Calculated properties

Formula	Space group	Case	Functional	Remark	Result
RuTi2NbN4	R3m	-	r2SCAN	-	electronic density of states near the Fermi level (within about 0.2 eV) 0.321 states/eV per atom
V3B2	P4/mbm, no. 127	-0.8% biaxial strain parallel to (001)	vdW-DF-cx	-	electronic density of states near the Fermi level (within about 0.2 eV) 0.354 states/eV per atom
Al3Mn4	I4/mmm, no. 139	-	r2SCAN	-	electronic density of states near the Fermi level (within about 0.2 eV) 0.778 states/eV per atom
ordered Ge0.5Si3.5C	Imm2, no. 44	-	rMS-RPBEl	-	electronic density of states near the Fermi level (within about 0.2 eV) 0.054 states/eV per atom
LiCu2Au	I-4m2, no. 119	in the AuCu2Mg lattice	LDA	-	electronic density of states near the Fermi level (within about 0.2 eV) 0.289 states/eV per atom; average band velocity magnitude at E_F 9.322 10⁵ m/s
Pt2Mo-type Ni2V	Immm, no. 71	under +1.5% shear between [010] and [100]	MS-PBEl	-	electronic density of states near the Fermi level (within about 0.2 eV) 0.827 states/eV per atom; average band velocity magnitude at E_F 3.575 10⁵ m/s
RuSb	Pnma	+2.4% biaxial strain in the (010) plane	revTPSS	-	electronic density of states near the Fermi level (within about 0.2 eV) 0.817 states/eV per atom
SnGaFe	Pmmm, no. 47	-	rMS-RPBEl	not the ground state; doubtful	electronic density of states near the Fermi level (within about 0.2 eV) 0.733 states/eV per atom; average band velocity magnitude at E_F 4.185 10⁵ m/s